AlMn₂Nb (Fm3̄m), +1% biaxial strain in the (001) plane
functional: PBE
magnetic moment per atom: 0.50 μB/atom

molybdenum monocarbide (P6₃mc)
functional: r2SCAN
cell volume per atom: 11.9 Å³ per atom

InCuAgPd (P3m1)
functional: optB86b-vdW
E_form: 0.00 eV atom⁻¹

AlIn₅N₆ (P4̄m2), +2.25% biaxial strain in the (001) plane, other dimensions held
functional: r2SCAN
strain energy per atom: 13.55 meV per atom
average in-plane stress (σxx + σyy)/2 (tensile > 0): 6.583 GPa

GeSi2N4 (Pm), at 1.5 GPa
functional: PBEsol
calculated direct gap Eg,dir: 3.842 eV

MoCrN₂ (Pmm2)
functional: PET-OMat-S (machine-learned potential)
cell volume per atom: 9.2 Å³ per atom

MgZnO2 (P4/mmm), -3% uniaxial strain along [110]
functional: PBEsol
mean transverse normal strain: 1.014 %

AuLa (Cmcm)
functional: SCAN
near-Fermi-level density of states (DOS, window half-width ≈ 0.2 eV): 0.648 states/eV per atom
mean Fermi speed: 4.930 10⁵ m/s

Pt4GeSi3 (Pm), +1% biaxial strain in the (010) plane
functional: PW91
near-Fermi-level density of states (DOS, window half-width ≈ 0.2 eV): 0.237 states/eV per atom

MoW₂Si₆ (C222), +3% biaxial strain in the (001) plane, other dimensions held
functional: PBE
remark: without LO-TO splitting
maximum zone-center phonon frequency (no LO-TO splitting): 389 cm^-1

trirutile zinc tantalate
functional: SevenNet-l3i5 (machine-learned potential)
E_form: -2.52 eV atom⁻¹

NbTaLi₂O₆ (R3̄), -1% uniaxial strain along [1-100]
functional: PW91
remark: doubtful
average electron effective mass: 0.61 m0